Computed values

According to ωB97M-V/SMD//B3LYP-D4, the aqueous cleavage of the Si-Sb bond of SiH2(OH)-SbH2 (a cluster model of antimony-doped silicon) by acid hydrolysis with H3O⁺ (3 further explicit waters, etchant at 1 mol/L, associative path) (remark: this method missed its lab check; no saddle was found, so a constrained structure stands in for it; probably too high, as the hydronium must stay beside the bond) has an E_elec of the Si–O bond-forming transition state TS2 relative to the sum of the isolated reactant energies of 49.2 kJ/mol. At the ωB97M-V/SMD//B3LYP-D4 level, the aqueous cleavage of the Sn-O bond of Sn(OH)-OSnOH (a cluster model of SnO) by H3PO4 (3 further explicit waters, etchant at 1 mol/L, a path on which the metal first binds the new group) (remark: this method missed its lab check; no saddle was found, so a constrained structure stands in for it; includes the metal's uptake of water; the metal may hold too few waters; forms with a further bridge, which can be much lower, were left out) shows an electronic energy change from the isolated reactants to transition state 2 (Sn-O bond dissociation) of -168.5 kJ/mol.